Computed values

Within transition-state theory on rev-vdW-DF2//r2SCAN+rVV10 (no better than guessing on published processes), the initial uptake of trichloro(cyclopentadienyl)hafnium with no inhibitor on amorphous WO3 with 4.1 OH per nm² (a model of tungsten's native oxide) versus amorphous SiO2 with 4.1 OH per nm² (precursor at 10 Pa) (remark: this method missed its lab check on sticking probabilities; first steps on ideal surfaces, not a film's selectivity; one patch of a glass that a learned potential made; the slab has a lower form; this approach missed its lab check on selectivity; uptake on SiO2 may be too low) is found to have a log10(rate on oxidised W / rate on SiO$_{2}$) at 150 °C of 0.6, a log10(rate on oxidised W / rate on SiO$_{2}$) at 250 °C of 0.4 and a log10(rate on oxidised W / rate on SiO$_{2}$) at 350 °C of 0.3.